First-principles data

[OFR2] TaCoCuAl (F-43m), (110) surface, 8.4 Å film: computed band gap Eg = 0.00 eV